{"compound": "bixbyite indium oxide", "system": "hafnium atom occupying an indium lattice site adjacent to an indium vacancy defect, charge -1, spin 1/2, on the In site with 6 O at a mean 2.18 Å and the In site with 6 O at a mean 2.19 Å, about C1 symmetry, nucleus: O with 4 In at 2.16 to 2.22 Å, 2.66 Å from the atom with the most spin", "method": "r2SCAN on HSE06 geometries", "remark": "this charge is never the stable one; in a test radical the isotropic part was over 25% off the all-electron value", "a_iso(¹⁷O) [MHz]": -8.43, "electron–nuclear dipolar coupling constant T for ¹⁷O (A∥ = A_iso + 2T) [MHz]": -13.0}
{"compound": "monoclinic hafnium oxide", "system": "niobium atom occupying a hafnium lattice site, charge 0, spin 1/2, about C1 symmetry, nucleus: O with 1 Nb at 2.00 Å and 2 Hf at 2.07 to 2.13 Å, 2.0 Å from the atom with the most spin", "method": "HSE06", "a_iso(¹⁷O) [MHz]": 4.18, "electron–nuclear dipolar coupling constant T for ¹⁷O (A∥ = A_iso + 2T) [MHz]": -3.68, "net spin within the atom's Voronoi cell [electrons]": 0.026, "local s-channel spin population (PAW-sphere projection) [electrons]": -0.001, "p contribution to the site's PAW-sphere spin magnetisation [electrons]": 0.001}
{"compound": "hafnium silicate", "space_group": "I4_1/amd", "system": "manganese atom occupying a hafnium lattice site, charge -2, spin 5/2, about D2d symmetry, nucleus: O with 1 Si at 1.63 Å and 2 Hf at 2.07 to 2.33 Å, 4.57 Å from the atom with the most spin, mean of 4 alike", "method": "DD-PBE0 on HSE06 geometries", "a_iso(¹⁷O) [MHz]": -0.38, "electron–nuclear dipolar coupling constant T for ¹⁷O (A∥ = A_iso + 2T) [MHz]": -0.14, "¹⁷O quadrupolar coupling constant CQ [MHz]": -2.86, "net spin within the atom's Voronoi cell [electrons]": 0.002}
{"compound": "monoclinic zirconia", "space_group": "P2_1/c", "system": "nickel atom occupying a zirconium lattice site, charge -1, spin 1/2, about C1 symmetry, nucleus: O with 1 Ni at 2.00 Å and 3 Zr at 2.18 to 2.30 Å, 2.0 Å from the atom with the most spin", "method": "PBEsol on HSE06 geometries", "a_iso(¹⁷O) [MHz]": -5.56, "electron–nuclear dipolar coupling constant T for ¹⁷O (A∥ = A_iso + 2T) [MHz]": 1.63, "¹⁷O quadrupolar coupling constant CQ [MHz]": -4.00, "net spin within the atom's Voronoi cell [electrons]": -0.005}
{"compound": "magnesium oxide", "space_group": "Fm-3m", "system": "titanium atom occupying a magnesium lattice site adjacent to a magnesium vacancy defect, charge +2, spin 1, about C2v symmetry, nucleus: O with 6 Mg at 2.08 to 2.14 Å, 2.95 Å from the atom with the most spin, mean of 4 alike", "method": "DD-PBE0 on HSE06 geometries", "remark": "HSE06, which gave the structure, may spread the hole too far", "a_iso(¹⁷O) [MHz]": -1.25, "electron–nuclear dipolar coupling constant T for ¹⁷O (A∥ = A_iso + 2T) [MHz]": -2.24, "¹⁷O quadrupolar coupling constant CQ [MHz]": -0.69, "net spin within the atom's Voronoi cell [electrons]": 0.023}
{"compound": "sapphire (alumina)", "system": "gold atom occupying an aluminum lattice site, charge -1, spin 1/2, about C1 symmetry, nucleus: O with 3 Al at 1.77 to 1.88 Å and 1 Au at 2.15 Å, 2.15 Å from the atom with the most spin", "method": "PBEsol on HSE06 geometries", "a_iso(¹⁷O) [MHz]": 3.57, "electron–nuclear dipolar coupling constant T for ¹⁷O (A∥ = A_iso + 2T) [MHz]": 0.64, "¹⁷O quadrupolar coupling constant CQ [MHz]": 1.87, "net spin within the atom's Voronoi cell [electrons]": -0.002}
{"compound": "alpha-quartz germanium dioxide", "system": "nitrogen atom occupying an oxygen lattice site adjacent to an yttrium atom occupying a germanium lattice site, charge +1, spin 1/2, about C1 symmetry, nucleus: O with 2 Ge at 1.79 to 1.81 Å and 1 Y at 2.81 Å, 2.85 Å from the atom with the most spin", "method": "DD-PBE0 on HSE06 geometries", "remark": "a lower, rearranged state exists", "a_iso(¹⁷O) [MHz]": 3.75, "electron–nuclear dipolar coupling constant T for ¹⁷O (A∥ = A_iso + 2T) [MHz]": -0.55, "¹⁷O quadrupolar coupling constant CQ [MHz]": -9.31, "net spin within the atom's Voronoi cell [electrons]": 0.001}
{"compound": "beta-gallium oxide", "system": "fluorine atom occupying an oxygen lattice site adjacent to a lithium atom occupying a gallium lattice site, charge 0, spin 1/2, on the Ga site with 4 O at a mean 1.84 Å and the O site with 3 Ga at a mean 1.91 Å, about C1 symmetry, nucleus: O with 3 Ga at 1.85 to 1.99 Å, 2.54 Å from the atom with the most spin", "method": "DD-PBE0 on HSE06 geometries", "a_iso(¹⁷O) [MHz]": -29.1, "electron–nuclear dipolar coupling constant T for ¹⁷O (A∥ = A_iso + 2T) [MHz]": -19.7, "¹⁷O quadrupolar coupling constant CQ [MHz]": 3.79, "net spin within the atom's Voronoi cell [electrons]": 0.110}
{"compound": "low quartz (silica)", "system": "germanium atom occupying a silicon lattice site adjacent to an interstitial lithium atom, charge 0, spin 1/2, about C1 symmetry, nucleus: O with 1 Si at 1.60 Å and 1 Ge at 1.81 Å, 1.81 Å from the atom with the most spin", "method": "HSE06", "remark": "this charge is never the stable one", "a_iso(¹⁷O) [MHz]": -122, "electron–nuclear dipolar coupling constant T for ¹⁷O (A∥ = A_iso + 2T) [MHz]": -28.0, "¹⁷O quadrupolar coupling constant CQ [MHz]": -4.83, "η_EFG": 0.67, "net spin within the atom's Voronoi cell [electrons]": 0.166, "local s-channel spin population (PAW-sphere projection) [electrons]": 0.014}
{"compound": "A-lanthanum oxide", "system": "titanium atom occupying a lanthanum lattice site, charge +2, spin 1/2, about Cs symmetry, nucleus: O with 5 La at 2.67 to 2.81 Å and 4 O at 2.96 to 2.97 Å, with the most spin", "method": "PBEsol on HSE06 geometries", "a_iso(¹⁷O) [MHz]": -20.7, "electron–nuclear dipolar coupling constant T for ¹⁷O (A∥ = A_iso + 2T) [MHz]": -82.7, "¹⁷O quadrupolar coupling constant CQ [MHz]": -9.76, "net spin within the atom's Voronoi cell [electrons]": 0.592}
{"compound": "HZO", "space_group": "Pc", "system": "carbon atom occupying an oxygen lattice site adjacent to a magnesium atom occupying a hafnium lattice site, polar orthorhombic phase, Hf and Zr in alternate (001) planes, charge -1, spin 1/2, on the O site with 2 Hf and 1 Zr at a mean 2.11 Å, about C1 symmetry, nucleus: O with 1 C at 1.40 Å, 1 Mg at 2.01 Å and 1 Zr at 2.14 Å, 1.4 Å from the atom with the most spin", "method": "r2SCAN on HSE06 geometries", "remark": "in a test radical the isotropic part was over 25% off the all-electron value", "a_iso(¹⁷O) [MHz]": -25.8, "electron–nuclear dipolar coupling constant T for ¹⁷O (A∥ = A_iso + 2T) [MHz]": -19.5}
{"compound": "wurtzite zinc oxide", "space_group": "P6_3mc", "system": "tellurium atom occupying an oxygen lattice site, charge +1, spin 1/2, about C1 symmetry, nucleus: O with 4 Zn at 1.95 to 2.01 Å, 3.18 Å from the atom with the most spin", "method": "HSE06", "a_iso(¹⁷O) [MHz]": -28.1, "electron–nuclear dipolar coupling constant T for ¹⁷O (A∥ = A_iso + 2T) [MHz]": -14.2, "¹⁷O quadrupolar coupling constant CQ [MHz]": -1.33, "η_EFG": 0.22, "net spin within the atom's Voronoi cell [electrons]": 0.088, "local s-channel spin population (PAW-sphere projection) [electrons]": 0.004}